PBEsol gives Cu8AgPd5In6Sn4 (space group Pm, #6) a volume of 19 Å³/atom.